DFT results

According to DFT (PBEsol), wurtzite GaN with 16.7% In on the cation sublattice ((0001) film at -1% biaxial strain, one quasi-random Ga40In8N48 cell, single domain) (remark: not checked against measurements) has an elastic constant C11 of 328 GPa, an elastic constant C12 of 137 GPa, an elastic constant C13 of 98 GPa, an elastic constant C33 of 364 GPa and an elastic constant C44 of 80 GPa.
According to transition-state theory on optB88-vdW//r2SCAN+rVV10, the reaction C4H10O3P* + H2O → BuPO3H2 + OH* at a full inhibitor layer of butylphosphonic acid (bound by BuPO3H2 + OH* → PC4H10O3* + H2O; 3.4 per nm²) on amorphous SiO2 with 4.1 OH per nm² (1.45 nm² cell, gas at 10 Pa) (remark: r2SCAN+rVV10 missed its lab check on layers' densities and losses; one patch of a glass that a learned potential made; the loss may only thin the layer; the saddle covers only part of the step; the slab has a lower form; the top comes before the co-reactant splits) has a log10 of the site-normalized net reaction rate in s⁻¹ at 150 °C, with competing channels neglected of -5.7, a log10 of the site-normalized net reaction rate in s⁻¹ at 250 °C, with competing channels neglected of -4.4, a log10 of the site-normalized net reaction rate in s⁻¹ at 350 °C, with competing channels neglected of -3.5 and a log10 of the site-normalized net reaction rate in s⁻¹ at 450 °C, with competing channels neglected of -2.9.
At the DFT (PBEsol) level, polar orthorhombic (Pca21) ZrO2 with In on 3.12% of the cation sites and Ta on 3.12% of the cation sites (stress-free, one quasi-random Zr30InTaO64 cell) (remark: not checked against measurements) shows an a lattice parameter of 5.257 Å, a b-axis lattice parameter of 5.048 Å and a cell length c of 5.070 Å.
At the detailed balance with unit sticking on RPBE//rev-vdW-DF2 level, AlBr/Al₃Ti(110) (Al-terminated) (remark: the same calculation in rev-vdW-DF2 missed its lab check on binding energies) shows a log10 of the desorption rate constant in s⁻¹ at 200 °C of -2.5, a log10 of the desorption rate constant in s⁻¹ at 300 °C of 0.7 and a log10 of the desorption rate constant in s⁻¹ at 400 °C of 2.9.
According to ωB97M-V//PBE0-D3(BJ), the gas-phase reaction MoCl5(NEt2) → MoCl5 + NEt2 (remark: not checked against measurements; unsure, as CCSD(T) disagrees; spin-contaminated) has a bond dissociation enthalpy, ΔH_298 of 106.0 kJ/mol, a Gibbs free energy of reaction at 298 K and 1 bar of 47 kJ/mol, a Gibbs free energy of reaction at 500 K and 1 bar of 7 kJ/mol and a Gibbs free energy of reaction at 700 K and 1 bar of -32 kJ/mol.
At the LAK on r2SCAN geometries level, an O atom (bonded to 2 Ga and 1 Zn at 1.93 to 2.02 Å) in a-InGaZnO (In:Ga:Zn = 4:1:1) (defect-free, quenched sample 1) (remark: such values missed their lab check; a learned potential made the glass) shows an oxygen-17 quadrupolar coupling C_Q of 3.46 MHz.
According to HSE06-D3(BJ)//r2SCAN+rVV10, GeH4 adsorbed on H/Si₀.₅Ge₀.₅(100)-(2×1) (two H per dimer, one on each atom) (1.22 nm² cell) (remark: not checked against measurements; one random arrangement of the alloy) has a molecular adsorption energy (negative if bound) of -0.32 eV.
At the PBEsol ΔSCF on r2SCAN+rVV10 geometries level, a C atom (in C6H15InN; bonded to 3 H and N; one of 2 alike) of reacted (3-dimethylaminopropyl)dimethylindium (split into C6H15InN (on Cu) and CH3 (on Cu)) on bare Cu(111) (coverage 1.14 per nm²) (remark: not checked against measurements; other products may be lower) shows a core-level C 1s binding-energy shift (relative to C bonded to 3 H and N in gaseous InMe2(dmp), after adding the adsorbate-free surface's work function) of -1.11 eV.
At the HSE06 hybrid DFT level, the germanium–vacancy complex (Ge_Zr–Vac_O) in monoclinic ZrO₂ (in its lowest form at each charge) (remark: not checked against measurements) shows a ΔE_form at ε_vol = -1.5% (hydrostatic), q = +2, E_F at VBM of -58 meV, a ΔE_form at ε_vol = +1.5% (hydrostatic), q = +2, E_F at VBM of 14 meV, an E_form(ε_biax = -2%) − E_form(ε_biax = 0), (001) plane, q = +2, E_F = E_V of -538 meV, a strain-induced shift in formation energy for charge state q = +2 with E_F at the valence band maximum, uniaxial stress along [100], ε = -1% of -79 meV and a strain-induced shift in formation energy for charge state q = +2 with E_F at the valence band maximum, uniaxial stress along [100], ε = +1% of 70 meV.
At the ωB97M-V without VV10//ωB97X-D3(BJ) level, gaseous LaCl3(AsH3) (name: (arsine)trichlorolanthanum) shows an electric dipole moment of 0.92 D.
According to ωB97M-V/C-PCM//B3LYP-D4, HF-facilitated water attack on cluster-modeled SiO₂ (Si(OSiH₃)₂F-OSiH₃) with Si-O bond rupture in an aqueous medium (3 further explicit waters, etchant at 1 mol/L, an alternative to the lowest path found, associative path) (remark: this method missed its lab check) has an effective activation Gibbs energy at 25 °C (maximum rise above the lowest preceding minimum, reactants included) of 82.4 kJ/mol.
At the a collision-limit estimate on ωB97M-V//PBE0-D3(BJ) level, the gas-phase reaction [Al(SMe)3]2 → 2 Al(SMe)3 (remark: not checked against measurements) shows a log10(k∞,max/s⁻¹) at 200 °C of 1.3, a log10(k∞,max/s⁻¹) at 300 °C of 4.4 and a log10(k∞,max/s⁻¹) at 400 °C of 6.6.
At the RPBE ΔSCF on r2SCAN+rVV10 geometries level, a C atom (bonded to 3 H and N; one of 8 alike) of intact adsorbed Sn(NMe2)4 on uncovered (111) face of rhodium (coverage 1.01 per nm²) (remark: its lab check passed, but had no case like this; partly dissociated, with a bond stretched by over 18%; at best metastable, as a reacted form is lower; the hole is probably overscreened in this small cell; a charge-transfer final state, so the main line may lie higher) shows a C 1s BE (vs. E_F, one-point calibration to experiment) of 285.18 eV.
At the HSE06 ΔSCF on r2SCAN geometries level, an In atom (with a share of the trapped electrons; neighbours O at 2.09, 2.21, 2.28 and 2.36 Å; nearest metal Zn at 2.52 Å; 2.92 Å from the defect) at interstitial H (charge -1; as a hydroxyl; nearest metals Zn at 2.6 Å, Ga at 2.7 Å, In at 2.7 Å, Zn at 2.8 Å and Ga at 2.8 Å) in amorphous InGaZnO4 (remark: not checked against measurements; a learned potential made the glass; metals trap two of the electrons, and in HSE06 such forms are almost never as stable as charge +1; without the cell's charged background, about 0.2 eV higher per unit of positive charge) shows an In 3d BE shift vs. mean In BE of the defect-free film of -0.32 eV.
According to rev-vdW-DF2, further H atom added to Mo(321) with an existing H coverage of 10.8 atoms nm⁻² (1.67 nm² cell) has a smallest bond length between H of the adsorbate and Mo of the surface of 1.88 Å.
At the RPBE//r2SCAN+rVV10 level, the reaction In* + 3 F* + Hacac(g) → In vacancy + InF2(acac)(g) + HF(g) at a top In atom (originally bonded to 6 F) on InF3(01-12) (1.17 nm² cell) (remark: r2SCAN+rVV10 missed its lab check on which materials etch) shows an overall reaction energy, normalized per atom removed of 2.71 eV.
At the r2SCAN+rVV10 level, rutile TiO₂ with 2 Ga_Ti and 1 V_O per 8-f.u. cell (lowest arrangement found, (110) film at -2% biaxial strain, space group Cm) (remark: not checked against measurements; for one orientation of the dopants) shows an ECoN(Ti) of 5.5, a maximum atomic displacement of Ti relative to its ideal position of 0.32 Å and a maximum atomic displacement of O relative to its ideal position of 0.20 Å.
According to RPBE on r2SCAN geometries, silicon diffusing by the vacancy mechanism in cubic TiN in Fm3̄m (on N's site, paired with a vacancy of N) (remark: the same calculation in r2SCAN missed its lab check) has an extrinsic diffusion activation energy (fixed vacancy concentration) of 2.33 eV.
At the r2SCAN-D4//ωB97X-D3(BJ) level, the gas-phase dissociative electron attachment e⁻ + MoCl3(NCMe)2 → MoCl2(NCMe)2⁻ + Cl (NCMe: acetonitrile) (remark: not checked against measurements; a ground state's spin is unsure) shows a thermodynamic threshold (T = 0 K) of 2.84 eV.
According to PBEsol ΔSCF on r2SCAN+rVV10 geometries, a surface Hf atom (bonded to 6 O and H, and to C of the adsorbate; 1.5 Å below the adsorbate-free surface's top heavy atom) beside intact adsorbed Hf(NEtMe)4 on bare monoclinic HfO2(-111) (coverage 0.76 per nm²) (remark: its lab check passed, but had no case like this; less sure for a transition metal in a compound) has a hafnium 4f7/2 core-electron binding energy shift (ΔCEBE) from the same level in the substrate of -0.06 eV.
At the HSE06 hybrid DFT level, O interstitial in an amorphous In-Zn mixed oxide (In:Zn = 1:2 by moles of metal) (mean over 3 sites with 2 In + 2 Zn around the defect's anion, Fermi level at the conduction band minimum, against ½O2) (remark: a learned potential made the glass; not checked against measurements, and a related check on crystals missed) shows a charged-state formation energy (q = -2) of -0.48 eV.
According to PBEsol on rescaled r2SCAN geometries, a substrate-free layer, 1.1 nm thick, parallel to the (100) plane of cubic CoSi in P2₁3 (20 atomic layers, both faces Co/Si-terminated and cut 0.87 Å above the next Co/Si layer, with 5.2 F atoms/nm² adsorbed in an ordered layer on the top face, 300 K, current along the less conductive in-plane <100> axis) (remark: not checked against measurements; functionals differ widely on its moments) has a ballistic conductance per unit width at E − E_F = -0.2 eV of 3.66 G₀/nm, a ballistic conductance per unit width at E − E_F = -0.1 eV of 3.48 G₀/nm, a ballistic conductance per unit width at E − E_F = +0.1 eV of 3.77 G₀/nm and a ballistic conductance per unit width at E − E_F = +0.2 eV of 3.01 G₀/nm.
According to r2SCAN+rVV10//rev-vdW-DF2, the elementary step Al(CH₃)BrCl* → Al(CH₃)Cl* + Br* on the Al-terminated (110) surface of γ-TiAl (remark: this method puts whole depositions too far uphill; the slab's lower magnetic state isn't used) has a Δ_rE for separately adsorbed species of 0.14 eV.
According to PBE0-D3(BJ)//ωB97X-D3(BJ), the gas-phase ion-pair formation e⁻ + GeMe3(SiMe3) → GeMe3⁻ + SiMe3⁺ + e⁻ (remark: not checked against measurements) has a thermodynamic threshold (T = 0 K) of 8.29 eV.